Calculated properties

Q: What does RPBE ΔSCF on r²SCAN+rVV10 geometries give for a C atom (bonded to 2 O and C) of intact adsorbed EtCOOH on bare Cu(111) (coverage 1.14 per nm²) (remark: not checked against measurements)?
A: The C 1s binding energy shift relative to C bonded to 2 O and C in gas-phase propionic acid, after adding the work function of the adsorbate-free surface is -2.52 eV.

Q: What does r²SCAN+rVV10 give for the reaction O-H* + SiMe3(NMe2) → O-SiMe3* + HNMe2 (SiMe3(NMe2) = (dimethylamino)trimethylsilane) on a-Ta2O5 slab with 4.7 surface OH per nm² (1.27 nm² cell) (remark: one patch of a glass that a learned potential made; the slab has a lower form)?
A: The length of the Si-O bond created by the reaction, measured in the product is 1.68 angstrom.

Q: What does rev-vdW-DF2 give for the reaction Si(CH3)(OCH(CH2N(CH3)2)(CH3))* → dmap* + SiCH3* on Ni(111) (dmap: 1-dimethylamino-2-propoxide) (remark: not checked against measurements)?
A: The energy change of the surface reaction, each species adsorbed on its own is 0.11 eV.

Task: estimate the harmonic transition-state theory on RPBE//rev-vdW-DF2 result for the reaction C2H2* → CHC* + H* on Si-terminated CoSi2(111).
Answer: log₁₀ of the forward rate constant kf (s⁻¹) at 200 °C -4.2, log₁₀ of the forward rate constant kf (s⁻¹) at 300 °C -1.1, log₁₀ of the forward rate constant kf (s⁻¹) at 400 °C 1.0, log10 of the reverse rate coefficient in s⁻¹ per surface site at 300 °C, for unit coverages of the reacting species 5.0 and log10 of the reactive sticking probability at 300 °C -2.9

Task: estimate the r²SCAN result for a Zn atom (bonded to 4 O; 2.94 Å from the defect) at interstitial H (charge +1; as a hydroxyl; nearest metals Ga at 2.3 Å, Zn at 2.3 Å, Ga at 2.4 Å, Ga at 2.6 Å and Zn at 2.8 Å) in amorphous Ga-Zn mixed oxide with a molar Ga-to-Zn ratio of 1:1 (remark: such values missed their lab check; a learned potential made the glass).
Answer: ⁶⁷Zn quadrupole coupling constant (C_Q) 27.2 MHz and EFG asymmetry parameter η 0.78

Task: estimate the PBE0-D3(BJ)/SMD//B3LYP-D4 result for the aqueous cleavage of the Ti-N bond of Ti(OH)3-NHTi(OH)3 (a cluster model of the oxidised surface of a nitride of Ti) by HO2⁻ (keeping its O-O bond) (3 further explicit waters, etchant at 1 mol/L, a path on which the metal first binds the new group) (remark: this method missed its lab check; a lower path may exist; the metal has fewer neighbors than in many solids, so may react far more easily than its film; the metal may hold too few waters; ωB97M-V's barriers on metals are below measured ones; forms with a further bridge, which can be much lower, were left out).
Answer: Gibbs free energy barrier at 25 °C (largest rise from the reactants or any preceding minimum, including off-path minima) 34.2 kJ mol⁻¹ and log10 k (Eyring, per bond, k in s⁻¹, 25 °C, 1 M etchant) 6.8

Q: What does r²SCAN-D4//ωB97X-D3(BJ) give for the gas-phase ion-pair formation e⁻ + Hdmap → (CH3)2NCH2C(CH3)OH⁺ (rearranged) + H⁻ + e⁻ (parent molecule: 1-dimethylamino-2-propanol) (remark: not checked against measurements)?
A: The 0 K thermochemical threshold energy is 7.98 eV.

Task: estimate the CCSD(T)//ωB97X-D3(BJ) result for the gas-phase dissociative ionization e⁻ + GaMe2(PH3) → GaMe2 + PH3⁺ + 2 e⁻ (remark: not checked against measurements).
Answer: 0 K thermochemical threshold energy 10.10 eV

Task: estimate the r²SCAN result for an iron interstitial (Fe_{i}) in bixbyite diindium trioxide (Ia-3) (charge +2, 4 unpaired electrons) (remark: rough, as an atom is too loosely held to be harmonic).
Answer: Fe–O bond-stretching stiffness for each of the 3 O atoms closest to Fe 8.2 eV/Å² and bond-stretching force constant k between Fe and its nearest In neighbor 7.9 eV/Å²

Q: What does r²SCAN give for an O atom (bonded to 1 In, 2 Ga and 1 Zn; 3.04 Å from the defect) at an O vacancy (charge 0; the missing O was bonded to 1 In, 1 Ga and 1 Zn; nearest metals Ga at 1.5 Å, Zn at 1.7 Å, In at 2.4 Å, Zn at 3.2 Å and In at 3.7 Å) in a-InGaZnO (In:Ga:Zn = 5:1:6) (remark: not checked against measurements; a learned potential made the glass; with the core hole its sign may differ)?
A: The initial-state chemical shift of the O 1s binding energy from its mean in the defect-free film is 0.63 eV and the initial-state contribution to the O 1s binding energy shift, referenced to the same atom with no defect present is -0.17 eV.

Q: What does HSE06 on r²SCAN geometries give for an extra In atom in amorphous Si3N4 (charge +3, Fermi level at mid-gap, mean over cells' lowest sites) (remark: not checked against measurements; a learned potential made the glass; the guest binds to a flaw of the glass in some cells)?
A: The solution energy relative to a free In atom is 1.30 eV.

Q: What does ωB97M-V//PBE0-D3(BJ) give for the gas-phase reaction ZnMe2(NH2Me) → ZnMe2 + MeNH2 (remark: not checked against measurements)?
A: The ΔH_diss(298 K) of the bond is 33.0 kJ mol⁻¹, the G(products) − G(reactants) at 298 K and 1 bar is -6 kJ mol⁻¹, the G(products) − G(reactants) at 500 K and 1 bar is -34 kJ mol⁻¹ and the G(products) − G(reactants) at 700 K and 1 bar is -62 kJ mol⁻¹.

Task: estimate the r²SCAN-D4//ωB97X-D3(BJ) result for the gas-phase dissociative ionization e⁻ + HfH(NMe2)3 → HfH(NMe2)2⁺ + NMe2 + 2 e⁻ (remark: not checked against measurements).
Answer: 0 K thermochemical threshold energy 9.82 eV

Task: estimate the r²SCAN result for an O atom (bonded to 2 Ga and 1 Zn; 2.88 Å from the defect) at an O vacancy (charge 0; the missing O was bonded to 3 In and 1 Ga; nearest metals In at 2.2 Å, Ga at 2.2 Å, In at 2.4 Å, In at 2.8 Å and In at 3.0 Å) in amorphous InGaZnO4 with a low mass density of 5.53 g cm⁻³ (remark: not checked against measurements; a learned potential made the glass; with the core hole its sign may differ).
Answer: initial-state chemical shift of the O 1s binding energy from its mean in the defect-free film 0.54 eV and initial-state contribution to the O 1s binding energy shift, referenced to the same atom with no defect present 0.37 eV

Q: What does scalar-relativistic r²SCAN give for the P + Sr system (two neutral atoms in free space) (lowest electronic state found, the interaction energy over the bare nuclei's repulsion) (remark: not checked against measurements)?
A: The screening function at an interatomic distance of 1.8 Å is 0.000824, the screening function at an interatomic distance of 2 Å is 0.000156, the screening function at an interatomic distance of 2.2 Å is -0.000209 and the screening function at an interatomic distance of 2.4 Å is -0.000395.

Task: estimate the optB88-vdW//rev-vdW-DF2 result for Al(N(CH3)2)Cl2 on the Al-terminated Al3Ti(110) surface (remark: the same calculation in rev-vdW-DF2 missed its lab check on binding energies).
Answer: adsorption Gibbs free energy ΔG_ads(T, p) at T = 200 °C and p = 10 Pa, harmonic approximation -1.06 eV, adsorption Gibbs free energy ΔG_ads(T, p) at T = 300 °C and p = 10 Pa, harmonic approximation -0.77 eV and adsorption Gibbs free energy ΔG_ads(T, p) at T = 400 °C and p = 10 Pa, harmonic approximation -0.49 eV

Task: estimate the optB88-vdW//rev-vdW-DF2 result for the surface reaction HCOOH_ads → CHOH_ads + O_ads on Mo(110) with 6.2 × 10¹⁴ cm⁻² of preadsorbed O (1.12 nm² cell) (remark: the same calculation in rev-vdW-DF2 missed its lab check on clean surfaces' barriers; the barrier may be too high, as the path starts above the reactants' lowest state).
Answer: reverse activation barrier from the separately adsorbed products 1.41 eV and TS energy shift, covered minus clean surface, gas-referenced 0.52 eV

Task: estimate the scalar-relativistic r²SCAN result for an isolated pair of neutral Ru and Rh atoms (lowest electronic state found, spin-unrestricted).
Answer: net number of unpaired spins at a separation of 0.8 Å 3, net number of unpaired spins at a separation of 0.9 Å 3, net number of unpaired spins at a separation of 1.1 Å 1, net number of unpaired spins at a separation of 1.2 Å 1, net number of unpaired spins at a separation of 1.3 Å 1 and net number of unpaired spins at a separation of 1.4 Å 1

Task: estimate the r²SCAN ΔSCF result for an In atom (with a share of the trapped electrons; neighbours O at 2.11, 2.13, 2.23, 2.31 and 2.38 Å; nearest metal Ga at 2.78 Å; 1.95 Å from the defect) at an O vacancy (charge 0; the missing O was bonded to 2 In and 1 Ga; nearest metals Ga at 1.6 Å, In at 2.0 Å, In at 2.6 Å, In at 2.9 Å and In at 3.7 Å) in amorphous In-Ga mixed oxide with a molar In-to-Ga ratio of 3:1 (remark: not checked against measurements; a learned potential made the glass).
Answer: In 3d core-level binding energy shift relative to the In average in the defect-free film -0.30 eV

Q: What does r²SCAN give for an O atom (neighbours Zn at 1.95 Å (which has 4 O), Zn at 1.97 Å (3 O), Zn at 2.00 Å (4 O), In at 2.30 Å (5 O); 1.88 Å from the defect) at an O vacancy (charge +2; the missing O was bonded to 1 In and 3 Zn; nearest metals In at 2.0 Å, Zn at 2.4 Å, Zn at 2.4 Å, Zn at 2.5 Å and Zn at 3.1 Å) in a-InGaZnO (In:Ga:Zn = 1:1:4) (remark: not checked against measurements; a learned potential made the glass; without the cell's charged background, about 0.2 eV higher per unit of positive charge; with the core hole its sign may differ)?
A: The initial-state chemical shift of the O 1s binding energy from its mean in the defect-free film is 0.74 eV and the initial-state contribution to the O 1s binding energy shift, referenced to the same atom with no defect present is 0.88 eV.

Q: What does r²SCAN+rVV10 give for Al-doped, O-deficient Pca2_1 ZrO2 with Al on 6.25% of cation sites and O vacancies on 1.56% (charge-compensating) plus 1.56% (uncompensated) of the O sites (stress-free, one quasi-random Zr30Al2O62 cell)?
A: The Al effective coordination number is 5.0, the average first-shell bond length of Al is 1.897 angstrom, the Zr effective coordination number is 6.5, the average first-shell bond length of Zr is 2.139 angstrom, the O effective coordination number is 3.3 and the average first-shell bond length of O is 2.119 angstrom.

Q: What does r²SCAN ΔSCF on HSE06 geometries give for an O atom (bonded to 1 Sn at 1.97 Å, 1 In at 2.15 Å and 2 Zn at 2.15 to 2.25 Å; bonded to the added Sn; 3.6 Å into the amorphous InGaZn4O7 from the interface) at Sn on Zn's site with added H (charge +3; 3.3 Å into the amorphous InGaZn4O7 from the interface) in a stack of all-amorphous Al2O3-on-InGaZn4O7 stack (remark: atoms' shifts narrowly missed their lab check; one small model of the interface)?
A: The core-level shift (CLS) of O 1s from its mean binding energy inside the pristine (defect-free) amorphous InGaZn4O7 is 1.32 eV.

Task: estimate the binary-encounter-Bethe (BEB) theory on Hartree-Fock orbitals with an ωB97M-V threshold result for gaseous Se(NH2)(OiPr) (name: amido(isopropoxo)selenium) (remark: not checked against measurements).
Answer: Maxwell-averaged electron ionisation rate coefficient ⟨σv⟩ at Te = 2 eV 4.8e-16 m³/s, Maxwell-averaged electron ionisation rate coefficient ⟨σv⟩ at Te = 3 eV 3.3e-15 m³/s, Maxwell-averaged electron ionisation rate coefficient ⟨σv⟩ at Te = 5 eV 2e-14 m³/s and Maxwell-averaged electron ionisation rate coefficient ⟨σv⟩ at Te = 10 eV 1e-13 m³/s

Task: estimate the optB86b-vdW on r²SCAN geometries result for nickel diffusion via vacancies in Mo2N (dimolybdenum nitride) (I41/amd) (on Mo's site, paired with a vacancy of Mo) (remark: not checked against measurements; the host's order may not be its lowest; the perfect host can distort, which makes this less sure; may not be converged with the cell's size).
Answer: vacancy–solute binding energy, positive for attraction -0.14 eV